{"formula": "a single Fe adatom on Ir(100)", "xc": "r2SCAN+rVV10", "distance to the nearest Ir atom (at the easiest hop's saddle) [Å]": 2.33, "height above the clean surface's outermost atom (at the easiest hop's saddle) [Å]": 1.85, "Bader charge (at the easiest hop's saddle) [e]": 0.66, "magnitude of its Hirshfeld spin moment (at the easiest hop's saddle) [μB]": 3.60}